- C-type Y$_{2}$O$_{3}$, vacancy–Ge defect pair (V$_{\mathrm{Y}}$–Ge$_{\mathrm{Y}}$), charge -1, spin 1/2, on the Y site with 6 O at a mean 2.28 Å and the Y site with 6 O at a mean 2.28 Å, about C1 symmetry, nucleus: Y with 6 O at 2.24 to 2.33 Å, 5.05 Å from the atom with the most spin: hybrid DFT (HSE06) (remark: this charge is never the stable one; the isotropic part lacks core polarization) isotropic hyperfine constant a of yttrium-89 -0.59 MHz, ⁸⁹Y uniaxial hyperfine constant (A∥ − a$_{iso}$)/2 -0.28 MHz
- hexagonal La2O3 (space group P-3m1), Y on La's site next to a vacancy of O, charge +1, spin 1/2, on the O site with 6 La at a mean 2.73 Å, about Cs symmetry, nucleus: Y with 6 O at 2.19 to 2.61 Å, part of the defect, 3.97 Å from the atom with the most spin: DD-PBE0 on HSE06 geometries (remark: the isotropic part lacks core polarization) isotropic hyperfine constant a of yttrium-89 -17.2 MHz, ⁸⁹Y uniaxial hyperfine constant (A∥ − a$_{iso}$)/2 -2.56 MHz